Computed values

crystal & space group & method & bulk resistivity at room temperature [uOhm cm] \\
\hline
Au3 Pd1 & Pmm2 & DFT (r2SCAN) & 3.3 \\